First-principles data

formula	symmetry	system	theory	remark	result
ordered BiTe0.5S2.5(001) surface	Pmmn, No. 59	-	r2SCAN+rVV10	perhaps lowered by a distortion	surface energy 0.3 J/m²
Sc2Ir3Al	Cmmm	(100) surface	DFT (PBEsol)	-	surface energy 2.2 J/m²
TbAlSi2O7	P21/c	-	r2SCAN+rVV10	4f moments left out	net magnetic moment 0.0 μB per atom
In2GeTe	I-42d, No. 122	-	a search for surface states (r2SCAN)	may differ on a face or cut of like energy	computed reach of empty surface states into the gap 0.00 eV; computed reach of filled surface states into the gap 0.00 eV; computed part of the gap that surface states fill 0.00 eV